Calculated properties

Q: What does hybrid DFT (HSE06) give for a (100)-oriented Ca1 La2 Ni2 surface (No. 65) (film 6.2 angstroms in thickness)?
A: The WF is 2.77 eV.